Relaxed structures from a DFT study of B on Al's site at the As core of the 30° Shockley partial in AlAs (F-43m)

They can include metastable forms and reference structures, such as a clean host or a free molecule. Learned potentials proposed many of the starting structures, and made any amorphous part.

The defect in the dipole's cell (Al287As288B, charge +2), relaxed in r2SCAN:
576
Lattice="21.4726 -19.6914 0.9582 20.3661 19.6914 -0.876 0 0 16.0645" pbc="T T T"
As 12.511 9.394 -0.368
Al 14.845 10.213 -0.252
Al 28.768 10.24 -0.31
As 17.213 6.141 -0.2
As 24.184 6.134 -0.167
Al 19.536 6.953 -0.167
Al 26.489 6.959 -0.225
As 19.512 9.41 -0.186
As 26.464 9.411 -0.231
Al 21.832 10.227 -0.18
As 14.875 12.683 -0.234
Al 17.21 13.501 -0.159
Al 24.153 13.503 -0.178
As 21.942 2.856 -0.082
Al 17.284 3.688 -0.13
Al 24.246 3.68 -0.108
As 21.838 12.685 -0.15
As 17.276 15.967 -0.075
As 24.182 15.961 -0.103
Al 22.067 0.402 0.044
Al 19.615 16.804 -0.05
Al 15.167 0.429 0.09
Al 26.912 -2.878 0.236
Al 12.987 -2.861 0.313
As 12.864 -0.364 0.329
As 29.341 -6.969 0.39
As 31.688 -3.617 0.377
Al 10.742 -6.3 0.464
Al 31.668 -6.117 0.481
As 10.777 -3.89 0.471
As 8.403 -7.011 0.593
Al 6.118 -2.901 0.707
Al 34.052 -2.904 0.779
As 6.215 -0.435 0.879
Al 3.96 0.436 0.969
As 34.326 -0.431 1.101
As 41.278 -0.422 1.06
Al 38.984 0.42 1.115
As 4.248 2.883 1.204
Al 6.607 3.681 1.272
Al 34.608 3.788 1.43
As 6.659 6.14 1.376
Al 32.257 0.668 1.519
As 34.594 6.221 1.493
As 32.281 3.044 1.642
Al 9.011 6.904 1.56
Al 11.346 10.24 1.615
As 11.479 2.521 1.724
As 13.683 6.077 1.716
Al 29.951 7.009 1.665
As 29.941 9.451 1.681
As 9.799 -0.514 1.76
Al 13.739 3.6 1.801
Al 27.693 3.706 1.827
As 20.706 6.137 1.848
As 27.658 6.156 1.78
Al 16.017 6.922 1.794
Al 23.02 6.956 1.838
As 16.011 9.391 1.767
As 22.996 9.413 1.824
Al 18.341 10.215 1.819
Al 25.309 10.234 1.784
As 18.363 12.68 1.849
As 25.314 12.692 1.812
As 18.458 2.864 1.899
As 25.411 2.857 1.908
Al 20.772 3.681 1.912
Al 20.688 13.504 1.868
As 20.745 15.967 1.949
Al 23.067 16.803 1.93
As 30.193 -0.412 2.05
B 11.72 0.362 1.976
Al 25.566 0.405 2.035
As 16.305 -0.414 2.099
As 23.263 -0.421 2.057
Al 18.605 0.413 2.058
As 18.768 -16.81 2.191
Al 21.091 -15.98 2.159
As 21.148 -13.521 2.24
As 21.081 -3.688 2.184
Al 16.435 -2.868 2.206
Al 23.397 -2.877 2.193
Al 16.545 -12.669 2.293
Al 23.474 -12.705 2.253
As 16.532 -10.219 2.323
As 23.494 -10.243 2.282
Al 18.85 -9.411 2.281
Al 25.823 -9.434 2.329
As 18.823 -6.956 2.265
As 25.817 -6.968 2.303
Al 14.179 -6.159 2.344
Al 21.141 -6.145 2.251
As 14.139 -3.703 2.296
As 28.116 -3.687 2.286
Al 30.45 -2.879 2.338
Al 28.148 -6.161 2.375
Al 9.612 -2.953 2.395
As 30.499 -10.303 2.475
Al 11.894 -9.443 2.459
As 11.88 -6.999 2.492
As 32.837 -6.964 2.521
Al 7.258 -6.177 2.61
Al 35.18 -6.179 2.721
As 7.294 -3.717 2.661
Al 7.596 0.432 2.745
As 35.231 -3.702 2.8
Al 37.59 -2.894 2.893
As 2.852 -0.424 2.969
Al 0.562 0.422 3.021
As 37.769 -0.424 3.092
Al 35.503 0.468 3.148
As 7.832 2.837 3.271
As 35.678 2.909 3.426
Al 33.442 7.004 3.53
Al 10.222 3.516 3.595
As 10.2 6.017 3.578
As 12.513 9.397 3.644
Al 31.085 3.797 3.676
As 31.119 6.225 3.662
Al 12.512 6.916 3.696
Al 28.775 10.254 3.697
As 14.951 2.859 3.844
As 17.209 6.131 3.816
As 24.186 6.139 3.846
Al 19.533 6.949 3.849
Al 26.489 6.97 3.791
As 19.514 9.408 3.829
As 26.469 9.422 3.782
Al 14.845 10.22 3.761
Al 21.835 10.228 3.835
As 14.867 12.694 3.783
Al 24.168 13.514 3.834
As 12.603 -0.337 3.905
As 21.943 2.858 3.93
As 28.842 2.892 3.85
Al 17.278 3.675 3.891
Al 24.243 3.685 3.907
As 21.85 12.69 3.864
Al 17.203 13.504 3.855
As 17.258 15.97 3.94
As 24.229 15.979 3.906
Al 15.008 0.413 4.017
Al 22.085 0.404 4.048
Al 28.993 0.456 4.031
Al 19.595 16.802 3.964
As 19.788 -0.419 4.059
As 26.724 -0.428 4.075
As 22.229 -16.809 4.163
Al 17.637 -15.967 4.215
Al 24.564 -15.984 4.176
As 17.603 -3.691 4.211
As 24.58 -3.695 4.224
Al 19.909 -2.873 4.182
Al 12.921 -2.81 4.229
As 17.673 -13.51 4.292
As 24.629 -13.525 4.264
Al 19.995 -12.693 4.257
Al 26.964 -12.718 4.331
As 20.003 -10.235 4.287
Al 15.375 -9.418 4.346
Al 22.326 -9.423 4.287
As 15.351 -6.966 4.336
As 22.308 -6.963 4.269
Al 24.633 -6.157 4.297
Al 17.661 -6.146 4.275
Al 26.903 -2.886 4.264
As 13.068 -10.251 4.434
As 26.994 -10.251 4.351
As 29.339 -6.97 4.409
As 31.687 -3.628 4.415
Al 29.332 -9.453 4.458
Al 10.69 -6.14 4.482
Al 31.668 -6.128 4.503
As 10.645 -3.652 4.499
As 8.396 -6.986 4.604
Al 6.187 -2.886 4.712
Al 34.049 -2.895 4.808
As 6.46 -0.422 4.801
Al 4.112 0.413 4.933
As 34.3 -0.418 5.13
As 41.203 -0.422 5.073
Al 38.912 0.425 5.134
As 4.274 2.869 5.21
Al 6.622 3.674 5.278
As 6.668 6.135 5.379
Al 34.598 3.784 5.476
As 34.59 6.219 5.528
Al 9.019 6.895 5.554
Al 11.348 10.241 5.629
Al 32.245 0.669 5.674
As 11.4 2.796 5.717
As 32.268 3.048 5.681
As 13.697 6.117 5.735
Al 29.943 7.018 5.684
As 29.938 9.458 5.688
Al 13.744 3.653 5.818
As 27.651 6.161 5.795
Al 16.03 6.942 5.81
As 16.019 9.406 5.779
As 22.989 9.403 5.84
Al 18.348 10.223 5.833
Al 25.301 10.218 5.801
As 25.292 12.67 5.833
As 18.46 2.86 5.914
As 25.396 2.857 5.924
Al 20.773 3.675 5.929
Al 27.676 3.713 5.862
As 20.704 6.131 5.863
Al 23.018 6.948 5.855
As 18.367 12.687 5.859
Al 20.692 13.509 5.877
Al 23.071 16.81 5.926
As 16.27 -0.413 6.013
Al 18.583 0.407 6.025
As 20.749 15.971 5.951
As 23.231 -0.427 6.076
As 30.166 -0.423 6.078
Al 11.628 0.382 6.149
Al 25.523 0.404 6.058
As 18.749 -16.809 6.213
Al 21.077 -15.979 6.178
As 14.111 -3.668 6.232
As 21.072 -3.691 6.206
Al 16.419 -2.864 6.195
Al 23.387 -2.881 6.213
As 21.14 -13.52 6.258
Al 16.541 -12.671 6.319
Al 23.467 -12.701 6.271
As 16.53 -10.22 6.349
As 23.49 -10.241 6.299
Al 18.847 -9.412 6.302
Al 25.82 -9.435 6.348
As 18.818 -6.957 6.288
As 25.813 -6.97 6.321
Al 14.172 -6.135 6.327
Al 21.135 -6.148 6.272
As 28.107 -3.691 6.31
Al 11.893 -9.445 6.441
As 11.881 -7.002 6.435
Al 28.144 -6.164 6.396
Al 30.441 -2.886 6.376
As 30.503 -10.309 6.482
As 32.838 -6.965 6.542
Al 7.233 -6.216 6.636
Al 9.53 -3.009 6.627
Al 35.176 -6.165 6.742
As 7.228 -3.772 6.715
As 35.219 -3.687 6.833
Al 37.58 -2.887 6.914
As 2.873 -0.414 6.906
Al 0.573 0.421 6.982
Al 7.364 0.438 6.956
As 37.734 -0.42 7.126
As 9.536 -0.604 7.228
Al 35.449 0.453 7.246
As 7.784 2.855 7.308
As 35.664 2.901 7.463
Al 10.168 3.601 7.648
As 10.178 6.079 7.616
Al 33.426 7.027 7.558
Al 31.077 3.808 7.723
As 31.106 6.24 7.677
Al 12.51 6.934 7.717
As 12.515 9.411 7.662
Al 28.766 10.236 7.715
As 17.217 6.142 7.831
Al 26.486 6.957 7.816
As 19.513 9.41 7.845
As 26.462 9.408 7.801
Al 14.85 10.227 7.775
As 14.876 12.697 7.792
As 14.966 2.86 7.852
As 28.832 2.889 7.861
Al 17.284 3.687 7.902
Al 24.241 3.676 7.935
As 24.181 6.131 7.865
Al 19.54 6.952 7.865
Al 21.832 10.224 7.852
As 21.834 12.682 7.881
Al 17.211 13.508 7.868
Al 24.148 13.499 7.852
As 17.275 15.972 7.948
As 24.17 15.957 7.924
Al 28.943 0.445 8.04
As 21.938 2.853 7.952
Al 19.613 16.807 7.975
As 12.968 -0.451 8.08
As 19.735 -0.413 8.071
As 26.678 -0.43 8.075
Al 15.22 0.415 8.053
Al 22.05 0.398 8.068
As 22.233 -16.812 8.167
Al 17.619 -15.971 8.24
Al 24.568 -15.986 8.179
As 17.574 -3.679 8.221
As 24.57 -3.7 8.241
Al 19.887 -2.867 8.196
As 17.67 -13.513 8.314
As 24.633 -13.527 8.271
Al 19.991 -12.696 8.276
Al 26.971 -12.726 8.342
As 20.001 -10.237 8.306
Al 22.324 -9.426 8.306
As 22.304 -6.967 8.287
As 15.325 -6.939 8.344
Al 24.628 -6.16 8.316
Al 17.643 -6.136 8.29
Al 13.008 -2.91 8.284
Al 26.89 -2.884 8.285
As 26.997 -10.259 8.365
Al 15.36 -9.398 8.36
As 29.34 -6.976 8.425
As 31.691 -3.625 8.438
As 13.047 -10.216 8.453
Al 29.334 -9.458 8.469
Al 10.741 -6.303 8.489
Al 31.667 -6.119 8.521
As 10.777 -3.894 8.492
As 8.401 -7.016 8.618
Al 6.102 -2.902 8.736
Al 34.047 -2.83 8.843
As 6.15 -0.431 8.88
Al 3.913 0.443 8.982
As 41.266 -0.418 9.073
Al 38.965 0.418 9.128
As 34.183 -0.369 9.195
As 4.24 2.885 9.235
Al 6.601 3.682 9.307
As 6.657 6.142 9.409
Al 34.544 3.771 9.502
As 34.586 6.214 9.539
Al 9.004 6.923 9.593
Al 11.348 10.25 9.649
As 11.445 2.818 9.704
As 32.236 3.028 9.678
As 13.709 6.138 9.747
Al 29.942 7.025 9.705
As 29.936 9.464 9.71
As 9.599 -0.612 9.766
Al 13.766 3.68 9.823
As 27.656 6.15 9.817
Al 16.039 6.954 9.825
As 16.023 9.415 9.795
Al 18.35 10.228 9.85
Al 25.304 10.222 9.818
As 25.298 12.677 9.844
As 18.455 2.862 9.933
As 25.41 2.856 9.948
Al 20.77 3.677 9.949
Al 27.702 3.695 9.895
As 20.705 6.133 9.882
Al 23.02 6.949 9.874
As 22.991 9.406 9.857
As 18.366 12.69 9.878
Al 20.69 13.509 9.898
As 30.074 -0.44 10.013
As 20.742 15.971 9.977
Al 23.063 16.804 9.96
As 16.288 -0.409 10.126
As 23.226 -0.425 10.093
Al 11.788 0.402 10.055
Al 18.595 0.41 10.089
Al 25.527 0.4 10.082
As 18.76 -16.813 10.222
Al 21.082 -15.983 10.189
As 21.063 -3.688 10.216
Al 16.429 -2.864 10.237
Al 23.38 -2.88 10.228
As 21.145 -13.524 10.272
Al 16.53 -12.666 10.333
Al 23.472 -12.709 10.286
As 23.491 -10.249 10.315
Al 18.842 -9.409 10.315
As 18.811 -6.952 10.298
As 25.808 -6.98 10.336
Al 21.13 -6.145 10.285
As 14.128 -3.689 10.323
As 28.091 -3.709 10.323
Al 32.204 0.674 10.334
As 16.523 -10.211 10.359
Al 25.82 -9.442 10.363
Al 28.138 -6.173 10.411
Al 14.175 -6.146 10.373
Al 9.564 -3.011 10.418
Al 30.408 -2.855 10.367
As 30.499 -10.29 10.508
Al 11.891 -9.436 10.494
As 11.877 -6.992 10.523
As 32.842 -6.958 10.557
Al 7.24 -6.206 10.639
Al 35.184 -6.167 10.75
As 7.255 -3.756 10.693
As 35.244 -3.699 10.826
Al 7.507 0.411 10.765
Al 37.601 -2.886 10.923
As 2.846 -0.423 10.999
Al 0.557 0.422 11.043
As 37.817 -0.428 11.117
Al 35.523 0.389 11.19
As 7.824 2.819 11.299
As 35.67 2.865 11.455
Al 10.193 3.583 11.647
As 10.186 6.065 11.631
Al 33.432 7.017 11.567
Al 31.136 3.838 11.722
As 31.105 6.266 11.7
Al 12.513 6.931 11.734
As 12.515 9.409 11.679
Al 28.775 10.254 11.734
As 17.211 6.136 11.848
Al 26.493 6.965 11.828
As 26.469 9.419 11.817
Al 14.849 10.225 11.793
As 14.873 12.694 11.809
As 14.943 2.859 11.87
As 28.889 2.863 11.881
Al 17.272 3.678 11.921
Al 24.247 3.679 11.948
As 24.188 6.135 11.883
Al 19.535 6.951 11.882
As 19.514 9.411 11.861
Al 21.835 10.229 11.868
As 21.846 12.691 11.897
Al 17.207 13.506 11.888
Al 24.164 13.512 11.868
As 24.22 15.976 11.94
As 21.943 2.857 11.968
As 17.267 15.969 11.971
Al 19.601 16.803 11.998
As 19.767 -0.414 12.108
As 26.692 -0.429 12.111
Al 15.076 0.412 12.111
Al 22.073 0.403 12.096
Al 28.988 0.39 12.055
As 22.227 -16.81 12.19
Al 17.61 -15.979 12.243
Al 24.561 -15.984 12.208
As 17.593 -3.682 12.249
Al 19.901 -2.868 12.219
As 12.744 -0.421 12.225
As 17.671 -13.517 12.32
As 24.631 -13.525 12.297
Al 19.991 -12.698 12.287
As 20 -10.238 12.318
Al 22.323 -9.426 12.319
As 22.302 -6.966 12.3
Al 24.627 -6.16 12.329
Al 17.654 -6.138 12.311
As 24.568 -3.701 12.255
Al 12.953 -2.87 12.325
Al 26.887 -2.881 12.295
Al 26.967 -12.717 12.368
As 26.998 -10.251 12.385
Al 15.371 -9.399 12.382
As 29.347 -6.968 12.443
As 15.34 -6.943 12.378
As 31.706 -3.601 12.428
As 13.069 -10.238 12.469
Al 29.337 -9.451 12.498
Al 10.685 -6.135 12.515
Al 31.673 -6.1 12.53
As 10.642 -3.647 12.526
As 8.393 -6.988 12.638
Al 6.179 -2.901 12.748
Al 34.087 -2.866 12.837
As 6.448 -0.437 12.851
Al 32.29 0.673 12.933
Al 4.104 0.41 12.973
As 41.237 -0.424 13.112
As 34.432 -0.446 13.23
Al 38.951 0.42 13.158
As 4.273 2.866 13.242
Al 6.624 3.665 13.307
As 6.668 6.129 13.417
Al 34.579 3.778 13.484
As 34.6 6.218 13.55
Al 9.017 6.89 13.621
As 11.404 2.787 13.744
As 32.295 3.004 13.693
Al 29.944 7.029 13.721
As 29.937 9.468 13.731
Al 11.346 10.243 13.666
Al 13.741 3.655 13.849
As 13.696 6.118 13.768
As 27.659 6.152 13.829
Al 16.029 6.943 13.841
As 16.018 9.407 13.812
Al 25.302 10.221 13.834
As 18.456 2.862 13.946
Al 27.709 3.695 13.867
As 20.704 6.133 13.897
Al 23.019 6.95 13.887
As 22.99 9.406 13.873
Al 18.347 10.224 13.866
As 18.368 12.687 13.894
As 25.296 12.674 13.866
Al 20.693 13.51 13.912
As 25.416 2.858 13.96
Al 20.771 3.677 13.962
As 20.751 15.973 13.989
Al 23.075 16.81 13.966
As 16.267 -0.411 14.125
As 23.243 -0.423 14.122
As 30.303 -0.362 14.058
Al 18.582 0.409 14.095
Al 25.542 0.403 14.101
As 18.756 -16.81 14.233
Al 21.079 -15.979 14.206
As 21.074 -3.688 14.239
Al 16.424 -2.863 14.247
Al 23.39 -2.878 14.245
As 21.144 -13.52 14.288
Al 16.542 -12.668 14.343
Al 23.469 -12.699 14.303
As 23.493 -10.239 14.33
Al 18.85 -9.409 14.332
As 18.819 -6.954 14.319
Al 21.137 -6.145 14.303
As 14.115 -3.662 14.339
As 28.123 -3.679 14.327
Al 11.667 0.401 14.332
As 16.533 -10.216 14.377
Al 25.823 -9.43 14.38
As 25.82 -6.965 14.35
Al 28.15 -6.15 14.421
Al 14.171 -6.13 14.39
Al 30.445 -2.811 14.36
As 30.503 -10.312 14.53
Al 11.893 -9.437 14.474
As 11.879 -6.992 14.471
As 32.838 -6.962 14.569
Al 7.238 -6.212 14.671
As 7.241 -3.766 14.748
Al 9.546 -2.998 14.666
Al 35.184 -6.185 14.773
As 35.244 -3.717 14.852
Al 37.597 -2.891 14.948
As 2.895 -0.415 14.963
Al 0.59 0.42 15.031
Al 7.387 0.432 14.997
As 37.822 -0.431 15.169
Al 35.559 0.451 15.209
As 9.57 -0.591 15.295
As 7.79 2.846 15.34
As 35.692 2.9 15.466
Al 33.435 7.029 15.569
Al 10.195 3.505 15.726
Al 31.116 3.794 15.68
As 10.187 6.011 15.673
As 31.12 6.23 15.706
Al 12.503 6.911 15.756
As 14.966 2.864 15.882
As 28.866 2.892 15.891
Al 29.045 0.448 16.007
As 19.757 -0.414 16.118
As 26.759 -0.42 16.113
As 22.236 -16.811 16.2
Al 24.572 -15.989 16.213
Al 19.898 -2.868 16.233
Al 17.638 -15.968 16.263
As 17.68 -13.511 16.337
As 24.633 -13.528 16.304
Al 19.998 -12.692 16.305
As 20.008 -10.234 16.335
Al 22.33 -9.421 16.336
As 22.313 -6.961 16.316
Al 24.638 -6.153 16.343
Al 17.651 -6.139 16.325
As 17.588 -3.683 16.261
As 24.588 -3.691 16.27
Al 26.97 -12.727 16.376
As 26.997 -10.257 16.397
Al 15.367 -9.406 16.391
As 15.336 -6.951 16.386
As 13.051 -10.215 16.482
Al 29.334 -9.453 16.507
